When a free-standing (110) film of 8 cation layers cut from monoclinic (P21/c) ZrO2 (with 2 H2O taken up on each face per 39 Å² cell) is calculated with r²SCAN+rVV10 (remark: not checked against measurements), the mean H2O–cation bond distance for surface H2O with 1 cation neighbour is 2.27 Å and the average Bader charge of surface H2O bonded to 1 cation is 0.01 e.
We ran r²SCAN+rVV10 on a T-phase (P42/nmc) HfO2 (100) film with 8 layers of metal ions and vacuum on both sides (orientation given for a 3.6 × 3.6 × 5.2 Å bulk cell, each surface carrying 2 adsorbed H2O per 37 Å²) (remark: not checked against measurements) and found that its mean H2O–cation bond distance for surface H2O with 1 cation neighbour is 2.26 Å and its average Bader charge of surface H2O bonded to 1 cation is 0.02 e.